First-principles data

With r²SCAN+U, we obtain for CaNi(AsO4)(OH) (P212121) a root-mean-square displacement of Ca along one axis at 298 K of 0.087 Å, a root-mean-square displacement of Ni along one axis at 298 K of 0.073 Å, a root-mean-square displacement of H along one axis at 298 K of 0.139 Å, a root-mean-square displacement of As along one axis at 298 K of 0.066 Å and a root-mean-square displacement of O along one axis at 298 K of 0.088 Å. With r²SCAN, we obtain for vlodavetsite (Ca2Al(SO4)2ClF2·4H2O) a root-mean-square displacement of F along one axis at 298 K of 0.127 Å. Calculations on AgZn2GaS4 (I-42m) with r²SCAN yield a root-mean-square displacement of Ag along one axis at 298 K of 0.143 Å, a root-mean-square displacement of Zn along one axis at 298 K of 0.110 Å, a root-mean-square displacement of Ga along one axis at 298 K of 0.094 Å and a root-mean-square displacement of S along one axis at 298 K of 0.097 Å. Calculations on ErAsTe (Pnma) with r²SCAN yield a root-mean-square displacement of Er along one axis at 298 K of 0.080 Å, a root-mean-square displacement of As along one axis at 298 K of 0.083 Å and a root-mean-square displacement of Te along one axis at 298 K of 0.079 Å. Calculations on lithium hexafluorotitanate (P42/mnm) with r²SCAN yield a root-mean-square displacement of Li along one axis at 298 K of 0.128 Å, a root-mean-square displacement of Ti along one axis at 298 K of 0.081 Å and a root-mean-square displacement of F along one axis at 298 K of 0.110 Å. With r²SCAN, we obtain for BaGd2PdO5 (P4/mbm) a root-mean-square displacement of Ba along one axis at 298 K of 0.086 Å, a root-mean-square displacement of Gd along one axis at 298 K of 0.066 Å, a root-mean-square displacement of Pd along one axis at 298 K of 0.060 Å and a root-mean-square displacement of O along one axis at 298 K of 0.092 Å. Calculations on NiSeS (P213) with r²SCAN yield a root-mean-square displacement of Ni along one axis at 298 K of 0.080 Å, a root-mean-square displacement of Se along one axis at 298 K of 0.072 Å and a root-mean-square displacement of S along one axis at 298 K of 0.075 Å. With r²SCAN, we obtain for Sr2Pd2In (C2/c) a root-mean-square displacement of Sr along one axis at 298 K of 0.110 Å, a root-mean-square displacement of Pd along one axis at 298 K of 0.111 Å and a root-mean-square displacement of In along one axis at 298 K of 0.102 Å. With r²SCAN, we obtain for α-Na2PtO3 a root-mean-square displacement of Na along one axis at 298 K of 0.095 Å, a root-mean-square displacement of Pt along one axis at 298 K of 0.056 Å and a root-mean-square displacement of O along one axis at 298 K of 0.074 Å. With r²SCAN, we obtain for BaLaGaO4 (P212121) a root-mean-square displacement of Ba along one axis at 298 K of 0.092 Å, a root-mean-square displacement of La along one axis at 298 K of 0.072 Å, a root-mean-square displacement of Ga along one axis at 298 K of 0.070 Å and a root-mean-square displacement of O along one axis at 298 K of 0.101 Å. Calculations on Dy(SeO3)Cl (Pnma) with r²SCAN yield a root-mean-square displacement of Dy along one axis at 298 K of 0.089 Å, a root-mean-square displacement of Se along one axis at 298 K of 0.098 Å, a root-mean-square displacement of Cl along one axis at 298 K of 0.149 Å and a root-mean-square displacement of O along one axis at 298 K of 0.125 Å. Calculations on Na5Tm4Si4O16F (I-4) with r²SCAN yield a root-mean-square displacement of Na along one axis at 298 K of 0.121 Å, a root-mean-square displacement of Tm along one axis at 298 K of 0.065 Å, a root-mean-square displacement of Si along one axis at 298 K of 0.063 Å, a root-mean-square displacement of O along one axis at 298 K of 0.086 Å and a root-mean-square displacement of F along one axis at 298 K of 0.097 Å. With r²SCAN, we obtain for gadolinium indate (Pnma) a root-mean-square displacement of Gd along one axis at 298 K of 0.079 Å, a root-mean-square displacement of In along one axis at 298 K of 0.065 Å and a root-mean-square displacement of O along one axis at 298 K of 0.096 Å. Calculations on Fe2Pt2O7 (Fd-3m) with r²SCAN+U yield a root-mean-square displacement of Fe along one axis at 298 K of 0.081 Å, a root-mean-square displacement of Pt along one axis at 298 K of 0.045 Å and a root-mean-square displacement of O along one axis at 298 K of 0.070 Å. Calculations on MgNi4O8 (R-3m) with r²SCAN+U yield a root-mean-square displacement of Mg along one axis at 298 K of 0.075 Å, a root-mean-square displacement of Ni along one axis at 298 K of 0.058 Å and a root-mean-square displacement of O along one axis at 298 K of 0.069 Å. Calculations on RhAsS (Pca21) with r²SCAN yield a root-mean-square displacement of Rh along one axis at 298 K of 0.053 Å, a root-mean-square displacement of As along one axis at 298 K of 0.057 Å and a root-mean-square displacement of S along one axis at 298 K of 0.060 Å. With r²SCAN, we obtain for Ba4Ir3NbO12 (R-3m) a root-mean-square displacement of Ba along one axis at 298 K of 0.084 Å, a root-mean-square displacement of Ir along one axis at 298 K of 0.054 Å, a root-mean-square displacement of Nb along one axis at 298 K of 0.056 Å and a root-mean-square displacement of O along one axis at 298 K of 0.085 Å. With r²SCAN+U, we obtain for Ca4NiO6 (R-3c) a root-mean-square displacement of Ca along one axis at 298 K of 0.076 Å, a root-mean-square displacement of Ni along one axis at 298 K of 0.055 Å and a root-mean-square displacement of O along one axis at 298 K of 0.077 Å. With r²SCAN+rVV10, we obtain for CsK4I5 (Immm) a root-mean-square displacement of Cs along one axis at 298 K of 0.186 Å, a root-mean-square displacement of K along one axis at 298 K of 0.191 Å and a root-mean-square displacement of I along one axis at 298 K of 0.188 Å. With r²SCAN+rVV10, we obtain for scandium(III) telluride (P-31c) a root-mean-square displacement of Sc along one axis at 298 K of 0.100 Å and a root-mean-square displacement of Te along one axis at 298 K of 0.098 Å. With r²SCAN, we obtain for Y3Ni4B4C3 (I4/mmm) a root-mean-square displacement of Y along one axis at 298 K of 0.062 Å, a root-mean-square displacement of Ni along one axis at 298 K of 0.064 Å, a root-mean-square displacement of B along one axis at 298 K of 0.075 Å and a root-mean-square displacement of C along one axis at 298 K of 0.070 Å. With r²SCAN+rVV10, we obtain for Ba2SrCaS4 (P2/m) a root-mean-square displacement of Ba along one axis at 298 K of 0.094 Å, a root-mean-square displacement of Sr along one axis at 298 K of 0.091 Å, a root-mean-square displacement of Ca along one axis at 298 K of 0.101 Å and a root-mean-square displacement of S along one axis at 298 K of 0.097 Å. Calculations on Ba3Ga2N4 (Pnna) with r²SCAN yield a root-mean-square displacement of Ba along one axis at 298 K of 0.103 Å, a root-mean-square displacement of Ga along one axis at 298 K of 0.080 Å and a root-mean-square displacement of N along one axis at 298 K of 0.102 Å. With r²SCAN, we obtain for SrCd2P2 (P-3m1) a root-mean-square displacement of Sr along one axis at 298 K of 0.096 Å, a root-mean-square displacement of Cd along one axis at 298 K of 0.105 Å and a root-mean-square displacement of P along one axis at 298 K of 0.090 Å.